First-principles data

DFT (PBEsol) run on hydroxylated h-La2O3(0001) (10.0 OH nm⁻²), band of the bend of OH bonded to three La (the 3rd highest in wavenumber of 6 such; one mode per cell), 1.2 nm² per periodic cell (remark: not checked against measurements; one of several forms of this termination) finished: infrared intensity (per cell, field normal to the surface) = 0.5 km/mol
RPBE//rev-vdW-DF2 run on SiH2Br adsorbed on the W (110) facet (remark: the same calculation in rev-vdW-DF2 missed its lab check) finished: formation energy (against SiH4(g), HBr(g) and H2(g)) = -2.55 eV
transition-state theory on HSE06-D3(BJ)//r2SCAN+rVV10 with a ωB97M-V cluster correction run on non-crystalline SiO2 with free OH at an areal density of 1.4 nm⁻², etch step (*O)3Si(OH) + HF(g) + H2O(g) → (*O)3SiF + H2O(g) + H2O(g) (HF replacing OH, with H2O as the proton's relay), reaction site: Si, initial bonds to O: 1.62, 1.64, 1.64 and 1.66 Å, bond broken: 1.62 Å, cell area: 1.45 nm² (remark: r2SCAN+rVV10 missed its lab check on barriers; a lower adsorbed state, with the proton already passed, may exist; one patch of a glass that a learned potential made; one site of one small amorphous model; other bonds change too; the products lie above the transition state; the surface is metastable, as it has a lower form) finished: log10 of the rate constant of crossing the barrier in s⁻¹ (from the adsorbed state, 25 °C) = 1.2, log10 of the rate constant of crossing the barrier in s⁻¹ (from the adsorbed state, 250 °C) = 5.7, log10 of the rate constant of crossing the barrier in s⁻¹ (from the adsorbed state, 600 °C) = 8.0
r2SCAN with semicore states run on In-Ga-O in the amorphous phase (In:Ga at. ratio 3:1), In atom (bonded to 6 O at 2.09 to 2.30 Å), quenched sample no. 2, free of defects (remark: such values missed their lab check, which had only other elements; a learned potential made the glass) finished: quadrupole coupling C_Q of ¹¹⁵In = 272 MHz
r2SCAN + Boltzmann transport with a constant mean free path run on tetragonal PdGa5 (space group I4/mcm), r²SCAN geometry (remark: this method missed its lab check; the bands' parts of the mean Hall coefficient nearly cancel, so unequal scattering could change even its sign; so anisotropic that a polycrystal's value can lie far from the mean) finished: ordinary weak-field Hall coefficient at 295 K (negative if electron-like) (field along a) = 2.79 ×10⁻¹⁰ m³/C, ordinary weak-field Hall coefficient at 295 K (negative if electron-like) (field along c) = 1.68 ×10⁻¹⁰ m³/C, ordinary weak-field Hall coefficient at 295 K (negative if electron-like) (averaged over directions) = 2.42 ×10⁻¹⁰ m³/C
ωB97M-V//ωB97X-D3(BJ) run on production of GeH3⁻ plus SiCl3 by dissociative attachment of a free electron to vapor-phase Si(GeH3)Cl3 (remark: not checked against measurements) finished: thermochemical threshold energy at 0 K = 1.54 eV
PBEsol on HSE06 geometries run on MgO (space group Fm-3m), vacancy of O next to a vacancy of O, charge +1, spin 1/2, about D2h symmetry, nucleus: Mg with 5 O at 2.03 to 2.10 Å, with the most spin, mean of 4 alike finished: quadrupole coupling eQVzz/h of ²⁵Mg = 4.49 MHz, net spin on the atom (in its Voronoi cell) = 0.086 electrons
PBE0-D3(BJ)//ωB97X-D3(BJ) run on gas-phase ion-pair formation e⁻ + StBu → (CH3)2CS⁺ + CH3⁻ + e⁻, parent molecule: tert-butanethiyl radical (remark: not checked against measurements) finished: thermochemical threshold energy at 0 K = 9.84 eV
rev-vdW-DF2 run on surface reaction CH3CH2C* → CH3CHC* + H* on the Si-terminated PtSi(011) surface (axes b < a < c) (remark: the surface itself rearranges) finished: C-H distance in the transition state (breaking bond) = 1.70 Å, magnitude of the transition state's imaginary frequency (rigid slab) = 384 cm-1, net Bader charge on the adsorbate in the transition state = -1.26 e, zero-point correction to the forward barrier = -0.17 eV
RPBE//rev-vdW-DF2 run on reaction NO* → N* + O* on Si-terminated ZrSi2(021) (axes c < a < b) (remark: the surface itself rearranges; no saddle was found on the path) finished: energy of the proposed path's top above the adsorbed reactant = 0.23 eV
DD-r2SCAN run on monoclinic ZrO2 (space group P21/c), Ti on Zr's site, in its lowest form at each charge (remark: the supercell may bias an open shell's anisotropy; not checked against measurements) finished: slope of the formation energy with tensile biaxial strain in the (001) plane (charge -2, Fermi level at the valence band top) = -99 meV/%, slope of the formation energy with tensile strain under uniaxial stress along [100] (charge -2, Fermi level at the valence band top) = -106 meV/%
r2SCAN+rVV10 run on EtOH adsorbed on Si(110), with one H on each top Si atom, intact molecule, surface coverage 0.80 nm^-2 (remark: not checked against measurements) finished: adsorption energy (negative if bound) = -0.26 eV
DFT (r2SCAN) run on an O vacancy with added 2 H near the interface of amorphous HfO2 on amorphous SiO2, 0.3 Å into the amorphous HfO2 from interface 1 (remark: one site in one model; a lower structure may be missing; the passivant doesn't stay bonded at the defect; a nearby site is lower; a lower state of another sort isn't counted; an unsure charge correction; not checked against measurements) finished: binding energy (positive if bound) relative to 2 separate atoms of interstitial H 4.0 Å into the amorphous SiO2 (Fermi level at the VBM of amorphous HfO2) = 0.31 eV
CCSD(T)//ωB97X-D3(BJ) run on gaseous ZrCl3, name: zirconium trichloride (remark: not checked against measurements) finished: adiabatic ionization energy = 7.88 eV, vertical electron affinity = 1.37 eV
DFT (PBEsol) run on tetragonal (P42/nmc) phase of Hf0.5Zr0.5O2 doped with Cd on 3.12% of cation sites, with 1.56% of the O sites vacant for charge compensation, no applied stress, one SQS realization with cell contents Zr16Hf15CdO63 (remark: not checked against measurements) finished: shortest edge of the pseudocubic cell = 5.066 Å, middle edge of the pseudocubic cell = 5.066 Å, longest edge of the pseudocubic cell = 5.168 Å
r2SCAN + Boltzmann transport run on CsCl-type NiAl(110) surface with a 0.5 ML homoepitaxial adlayer of randomly occupied lattice sites, mean of 2 realizations, slab cross-section 93 Å² (remark: this method missed its lab check on pure metals) finished: diffuseness 1 - p of electron scattering (share of drift momentum lost, 0 if specular) = 0.760, added resistivity times thickness per surface of a thick film (averaged over current directions) = 10.53 μΩ cm nm, added resistivity times thickness per surface of a thick film (current along [001]) = 7.84 μΩ cm nm, added resistivity times thickness per surface of a thick film (current along [1-10]) = 13.22 μΩ cm nm
PBEsol (partly with r2SCAN force constants) + T-matrix and Boltzmann transport run on 3C-SiC (space group F-43m), Nb at the C position, charge state +3, off-site Nb (interstitial–vacancy-like), free-carrier scattering neglected, defect concentration 1×10²⁰ cm⁻³ (remark: the same calculation in r2SCAN missed its lab check on dopants that give free carriers) finished: mean phonon-defect scattering rate from the mass change alone (2 THz) = 0.78 ns⁻¹, mean phonon-defect scattering rate from the mass change alone (3 THz) = 5.9 ns⁻¹, mean phonon-defect scattering rate from the mass change alone (4 THz) = 38 ns⁻¹, mean phonon-defect scattering rate from the mass change alone (6 THz) = 290 ns⁻¹, mean phonon-defect scattering rate from the mass change alone (8 THz) = 83 ns⁻¹, mean phonon-defect scattering rate from the mass change alone (12 THz) = 78 ns⁻¹
a collision-limit estimate on r2SCAN-D4//PBE0-D3(BJ) run on the gas-phase reaction Ga(SiH3)Cl2 → Ga(SiH3)Cl + Cl (remark: not checked against measurements) finished: log10 of an upper bound on the high-pressure rate constant in s⁻¹ (200 °C) = -28.8, log10 of an upper bound on the high-pressure rate constant in s⁻¹ (300 °C) = -20.9, log10 of an upper bound on the high-pressure rate constant in s⁻¹ (400 °C) = -15.3
B3LYP-D4/C-PCM run on intermediate in the aqueous oxidation of the Si-Si bond of SiH2(OH)-Si(GeH3)3 (a cluster model of SiGe) by peracetic acid, 3 further explicit waters, etchant at 1 mol/L, multistep oxidation; at this point: adduct finished: Si-Si distance (bond to the leaving group) = 2.384 Å
ωB97M-V/SMD//B3LYP-D4 run on the aqueous oxidation of the Si-Si bond of Si(OH)3-SiH3 (a cluster model of silicon) by peracetic acid, 3 further explicit waters, etchant at 1 mol/L, multistep oxidation (remark: this method missed its lab check; the change with temperature is unreliable) finished: Gibbs energy barrier at 80 °C (largest rise from the reactants or any minimum reached first) = 95.5 kJ/mol, log10 of the Eyring rate per bond in s⁻¹ (80 °C, 1 mol/L of etchant) = -1.3
DFT (r2SCAN) run on GaN, Mg at the Ga position finished: Bader charge of the Mg atom (defect charge -1) = 1.69 e
ωB97M-V//ωB97X-D3(BJ) run on gaseous ReI⁻, anion of: rhenium monoiodide finished: ground-state spin multiplicity = 6
r2SCAN with HSE06 band edges run on wurtzite BeO (space group P6_3mc), Ga at the Be position (remark: an unsure finite-size correction; the host's gap may be too narrow; this method missed its lab check) finished: transition level above valence band (-1/-3) = 8.83 eV, transition level below conduction band (-1/-3) = 0.73 eV
rev-vdW-DF2 run on surface reaction SiH2CH3_ads → CH3_ads + SiH2_ads on tetragonal WSi2(112), Si termination (remark: this method missed its lab check) finished: activation barrier from the adsorbed reactant = 0.85 eV
DFT (r2SCAN) run on amorphous InGaZnO_x (In/Ga/Zn molar ratio 1/1/4), O atom (bonded to 3 In and 1 Zn; to 2 In and 1 Zn without the defect; 3.36 Å from the defect) at interstitial H (charge -1; as H on metal; nearest metals Ga at 1.5 Å, In at 2.3 Å, Zn at 2.5 Å, Zn at 2.5 Å and Zn at 3.1 Å) (remark: such values missed their lab check; a learned potential made the glass; usually not the lowest form at this charge; includes a lasting rearrangement of the glass) finished: quadrupole coupling C_Q of ¹⁷O = 2.19 MHz, field-gradient asymmetry η = 0.71
r2SCAN on r2SCAN+rVV10 geometries run on a-HfO2, reaction Hf-O + HCl → Hf-Cl + H-O of one molecule with one Hf-O bond, one typical bond, r = 2.1 Å, θ(Hf–O–Hf) = 110°/118° to it, nearest neighbors of attacked Hf: 7 O, of leaving O: 3 Hf (remark: the same calculation in r2SCAN+rVV10 missed its lab check on reaction energies; a learned potential made the glass; other bonds change too; the search is unsure in glasses with a metal; the molecule falls apart with no barrier; the attacked bond doesn't fully break) finished: reaction energy (from the free gas and the empty glass, negative if favourable) = 1.92 eV
optB88-vdW//rev-vdW-DF2 run on the reaction CH3CH2C(O)CHCHCHCH* + O* → CH3CH2C(O)CHCHCCH* + OH* on Mo(110) (remark: the same calculation in rev-vdW-DF2 missed its lab check) finished: activation barrier from the separately adsorbed reactants = 1.70 eV
PBEsol on r2SCAN geometries run on TaC (space group Fm-3m), Cu migration by the interstitial mechanism (remark: not checked against measurements) finished: migration barrier (in all three dimensions) = 2.49 eV, solution energy at the highest saddle (against bulk Cu) = 8.87 eV
LAK on r2SCAN geometries run on amorphous InGaZnO4 quenched at 3 K/ps, O atom (bonded to 2 In, 1 Ga and 1 Zn; 3.30 Å from the defect) at an O vacancy (charge 0; the missing O was bonded to 1 In, 1 Ga and 1 Zn; nearest metals In at 1.7 Å, Zn at 2.0 Å, Ga at 2.1 Å, Zn at 2.8 Å and Ga at 3.1 Å) (remark: such values missed their lab check; a learned potential made the glass; it may ionize in a larger cell) finished: quadrupole coupling C_Q of ¹⁷O = -2.89 MHz
DFT (r2SCAN) run on GaAs (space group F-43m), C on As's site at the perfect screw dislocation, Burgers vector 1/2⟨110⟩, line along ⟨110⟩, core structure: glide set, reconstructed with a double period, one defect per 16.0 Å of line finished: distance from C to its nearest atom (at the core, charge -1) = 2 Å, Löwdin charge of C (at the core, charge -1) = -0.76 e, distance of its best site from the core's centre (charge -1) = 4.1 Å, excess Voronoi volume of its best site in the clean core (charge -1) = -3.6 %
RPBE on rescaled rev-vdW-DF2 geometries run on oxygen outdiffusion at the niobium (110) surface, 1.6 at./nm² of O, subsurface-to-surface migration between the most stable sites, starting depth up to 2.15 Å finished: overall barrier (without zero-point energy) = 0.20 eV
r2SCAN on r2SCAN+rVV10 geometries run on TiN(111) covered by 2/3 ML O + 1/3 ML OH, both on the N sites that continue the bulk lattice, F atom (in F2N; bonded to N; accepting an H bond from O) of reacted NF3 (split into F2N (on Ti) and F (on Ti)), areal coverage of 1.08 per square nanometer (remark: an idealized termination; other products may be lower) finished: Bader charge of F (ground state) = -0.37 e, Bader charge of F (with the core hole, counting its charge) = 0.11 e, adsorbate's gain of Bader electrons with the core hole (which overstates the charge transfer) = 0.70